- ScAl [#221], added Sc atom, occupying an Al site after displacing its Al atom: PBEsol + defect scattering theory (remark: not checked against measurements; may not be converged with the cell's size; less reliable, as a host atom has left its site; may depend on the cell's size; it's magnetic in only some functionals) residual resistivity in the dilute limit 47.7 μΩ cm per at.%
- cobalt disilicide [#225], added Ir atom, occupying a Co site after displacing its Co atom: PBEsol + defect scattering theory (remark: not checked against measurements; less reliable, as a host atom has left its site) residual resistivity in the dilute limit 8.69 μΩ cm per at.%
- copper dialuminide [#140], added Al atom, occupying a Cu site after displacing its Cu atom: RPBE + defect scattering theory (remark: not checked against measurements; less reliable, as a host atom has left its site) residual resistivity in the dilute limit (averaged over directions) 4.36 μΩ cm per at.%
- HfSi [Pnma], interstitial N next to a vacancy of Hf: LAK + defect scattering theory (remark: not checked against measurements; only the initial slope, as a whole at.% may add far less; spin-orbit coupling would change it) residual resistivity in the dilute limit (averaged over directions) 127 μΩ cm per at.%
- calcium monosilicide [#63], C in an interstitial position next to a Ca vacancy defect: LAK + defect scattering theory (remark: not checked against measurements; only metastable, as the same atoms are lower as a pair) residual resistivity in the dilute limit (averaged over directions) 81.0 μΩ cm per at.%
- NiSi2 [Fm-3m], added Ge atom, having taken the site of one Si, which it pushed off: r2SCAN + defect scattering theory (remark: not checked against measurements; the real crystal may never be dilute in its defects; less reliable, as a host atom has left its site) residual resistivity in the dilute limit 26.2 μΩ cm per at.%
- dizirconium silicide [#140], N in an interstitial position next to a Zr vacancy defect: PBEsol + defect scattering theory (remark: not checked against measurements) residual resistivity in the dilute limit (averaged over directions) 65.1 μΩ cm per at.%
- Cu2Al3 [#164], N at a vacancy of Cu near Cu on Al's site, replacing one 1a Al atom: PBEsol + defect scattering theory (remark: not checked against measurements; may depend on the cell's size) residual resistivity in the dilute limit (averaged over directions) 33.8 μΩ cm per at.%
- WSi2 [I4/mmm], off-center C on W's site: LAK + defect scattering theory (remark: not checked against measurements; only the initial slope, as a whole at.% may add far less; may not be converged with the cell's size) residual resistivity in the dilute limit (averaged over directions) 153 μΩ cm per at.%
- pentatitanium trisilicide [#193], added Ti atom, occupying a Si site after displacing its Si atom: LAK + defect scattering theory (remark: not checked against measurements; only the initial slope, as a whole at.% may add far less; less reliable, as a host atom has left its site) residual resistivity in the dilute limit (averaged over directions) 121 μΩ cm per at.%
- titanium disilicide [#70], S on Si's site near Si on Ti's site, a < b < c axis setting: PBEsol + defect scattering theory (remark: not checked against measurements) residual resistivity in the dilute limit (averaged over directions) 30.8 μΩ cm per at.%